Calculated properties

1. Ca-Ta co-doped Pbcn HfO₂ (6.25 cat.% Ca, 12.5 cat.% Ta), fully relaxed, single Hf₂₆Ta₄Ca₂O₆₄ SQS: HSE06 on r²SCAN+rVV10 geometries (remark: not checked against measurements) HOMO energy relative to the polar Pca2_1 phase, anion-aligned -0.42 eV, conduction-band-minimum shift from the polar Pca21 phase's value, anion-aligned 0.00 eV